- (100)-oriented anatase TiO2/HfO2 superlattice, 2 and 2 cation planes in turn, stress-free, space group Pmna, the ideal anatase cell's axes: LDA (remark: the same calculation in PBEsol on the r2SCAN+rVV10 structure missed its lab check; functionals give different space groups) high-frequency dielectric constant along a 5.45, ε∞ along b 5.28, optical-frequency dielectric constant for E ∥ c 5.10
- perovskite-type SrZrO3 in which scandium replaces 1 of the zirconium atoms and fluorine replaces 1 of the oxygen atoms in 8 formula units, lowest-energy configuration found, zero stress, space group P1, pseudocubic axes with a ≤ b ≤ c: PBEsol on r²SCAN+rVV10 geometries (remark: this method missed its lab check) high-frequency dielectric constant along a 4.58, ε∞ along b 4.59, optical-frequency dielectric constant for E ∥ c 4.46
- 8-formula-unit perovskite SrHfO3 cell containing 1 Zn in place of Hf and 1 vacant O site, lowest-energy configuration found, zero stress, space group P1, pseudocubic axes with a ≤ b ≤ c: PBEsol (remark: the same calculation in PBEsol on the r2SCAN+rVV10 structure missed its lab check) high-frequency dielectric constant along a 4.36, ε∞ along b 4.40, optical-frequency dielectric constant for E ∥ c 4.41
- rock-salt MgO with 4 Cd for Mg in 16 formula units, one quasi-random cell, stress-free, space group P1, pseudocubic axes a ≤ b ≤ c: PBEsol (remark: the same calculation in PBEsol on the r2SCAN+rVV10 structure missed its lab check) high-frequency dielectric constant along a 3.86, ε∞ along b 3.86, optical-frequency dielectric constant for E ∥ c 3.97